First-principles data

r2SCAN on r2SCAN+rVV10 geometries gives a surface Ru atom (bonded to H and 9 Ru, and to C of the adsorbate; 1.2 Å below the adsorbate-free surface's top heavy atom) beside the adsorbed product of the step Ru(EtCp)2 → C14H17Ru* + H* (Ru(EtCp)2 dissociates at a C-H bond of an ethyl's CH3) on (2×2)-O_hcp/Ru(0001) at θ_O = 0.25 (adsorption density 0.99 nm⁻²) (remark: the product may have lower forms) a net Bader charge of the ruthenium atom in the ground state of 0.04 e and a final-state Bader charge of Ru, including the core-hole charge of -0.24 e.